Q: What does DFT (r2SCAN) give for Tc2MnB3 (space group Cmcm)?
A: The growth of the moments for 1% more volume is 1.24 %.

Task: estimate the DFT (r2SCAN) result for Cu2Sb-type AlGeMn (space group P4/nmm).
Answer: growth of the moments for 1% more volume 1.51 %